Simulation summary

rhombohedral Sc₂CF₂ (R-3m); PET-MAD-S 1.6+D3(BJ) (machine-learned potential); E_f -2.74 eV per atom
monoclinic In₅GaAs₂Sb₄ (C2); DFT (PBEsol); softest optical mode frequency at q = 0 (negative if unstable) 39.02 cm-1
tetragonal MnRh₂Al₃ (P4/mmm), +1% (110) biaxial strain; MACE-MPA-0 (machine-learned potential); mean atomic volume 13.5 A^3/atom
rhombohedral LiFeF₆ (R-3), [0001]–[11-20] shear strain: +5.4%; PBEsol+SOC; largest single-site spin moment (m_max) 2.255 Bohr magnetons; maximum absolute site-resolved orbital moment m_orb 0.008 Bohr magnetons
tetragonal ordered Hf₀.₅Ti₀.₅Mo (P4/mmm); hybrid DFT (HSE06); softest optical mode frequency at q = 0 (negative if unstable) 103.9 cm-1
tetragonal K₅AgO₂Po (P4/mmm); hybrid DFT (HSE06); theoretical direct band gap 2.466 eV
tetragonal CsRbTe (P4/nmm); DFT (PBEsol); elastic stiffness constant C33 19.49 GPa; elastic stiffness constant C44 4.50 GPa; Poisson's ratio (Voigt–Reuss–Hill average) 0.319; longitudinal acoustic velocity (polycrystalline average) 2.277 km/s; transverse wave speed c_T in a polycrystalline solid 1.174 km/s; θ_D from the mean sound velocity 104.0 K
CdHg3STe3 (Amm2), -0.8% biaxial strain in the (001) plane; DFT (r2SCAN); mean atomic volume 32.7 A^3/atom
orthorhombic AlGa₂NAs₂ (Imm2), +2.25% axial strain in the [100] direction; DFT (r2SCAN); energy difference ΔE with respect to the unstrained lattice 4.676 meV/atom; uniaxial stress (tension positive) 3.657 GPa
monoclinic La₂Ag₂O₅ (C2/m), -1.5% (100) biaxial strain; DFT (PBEsol) (remark: doubtful); energy difference ΔE with respect to the unstrained lattice 4.659 meV/atom
tetragonal Sr₂MnSnO₆ (I4/m), -2.4% (001) biaxial strain; LDA+U; largest single-site spin moment (m_max) 2.808 Bohr magnetons
HfO2 (Pbca); DFT (PBEsol); theoretical band gap E_g 4.30 eV [expt.: HfO2 (phase not stated): band gap = 6.0 eV]